Simulation summary

r2SCAN run on NbVAs2 [Pnma] finished: ρλ figure of merit along the worst transport axis = 238 ×10⁻¹⁶ Ω m²
r2SCAN run on La3Pd4Ga4 [Immm] finished: ρλ figure of merit along the worst transport axis = 22.0 ×10⁻¹⁶ Ω m²